Formula & Space group & Case & Method & Remark & Result \\
\hline
isolated neutral Cd–Xe diatomic system & - & lowest-energy state found, with respect to the isolated atoms & scalar-relativistic PBE0 & not checked against measurements & pair interaction energy at an interatomic distance of 0.8 Å 737.5 eV; pair interaction energy at an interatomic distance of 0.9 Å 471.9 eV; pair interaction energy at an interatomic distance of 1 Å 300.2 eV; pair interaction energy at an interatomic distance of 1.1 Å 193.0 eV; pair interaction energy at an interatomic distance of 1.2 Å 126.4 eV; pair interaction energy at an interatomic distance of 1.3 Å 84.60 eV \\
gas-phase reaction Ru(EtCp)(dmpd) → Ru(dmpd) + EtCp & - & dmpd: 2,4-dimethylpentadienyl & PBE0-D3(BJ) & not checked against measurements & BDE_298 512.8 kJ mol⁻¹; entropy of reaction at 298 K and 1 bar 236 J/(mol K) \\
CH$_3$ on the Si(100)-(2×1):Cl surface, one Cl on every dimer atom & - & molecular adsorption, coverage 0.85 nm⁻² & rev-vdW-DF2//r2SCAN+rVV10 & not checked against measurements; a bond of the surface opens & adsorption energy, defined as E(adsorbate/surface) − E(surface) − E(free adsorbate) -0.93 eV \\
ordered Hf$_{0.5}$Zr$_{0.5}$O$_2$ & Pc, #7 & $\mathrm{Au_{Hf}}$, polar orthorhombic phase, Hf and Zr in alternate (001) planes, charge +1, atom: Au with 6 O at 2.00 to 2.09 Å, part of the defect & HSE06 ΔSCF on r2SCAN geometries & such values missed their lab check, which had only other elements; the frozen core may make Au's shifts too large & Au 4f XPS chemical shift vs. Au on the Hf site (q = -3) 5.26 eV \\